Computed values

1. O atom occupying a grain-boundary interstice in hcp Ru, asymmetric 70° boundary, (10 -6 -4 1)/(8 -6 -2 -9), site at rank 11 of 137 in descending stability according to a machine-learned interatomic potential, solute atoms per area 0.99 nm⁻²: DFT (PBEsol) (remark: not checked against measurements) energy of segregation from the most favorable bulk Ru site (negative for exothermic segregation) -2.24 eV